According to HISS, Tc on Al's site in alpha-Al2O3 (space group R-3c) (net spin 1 μB at charge -1 and 0 μB at charge -2) (remark: this method missed its lab check) has a transition level above valence band (-1/-2) of 7.63 eV and a transition level below conduction band (-1/-2) of 1.81 eV.
At the PBEsol on r2SCAN geometries level, an interstitial W atom in normal-density a-SiO2 generated by bond switching (lowest-energy site per supercell, averaged over supercells) (remark: not checked against measurements; the glass is a bond-switching model; this method may prefer other sites) shows a transition level above valence band (+2/+1) of 1.27 eV and a transition level above valence band (+1/0) of 2.48 eV.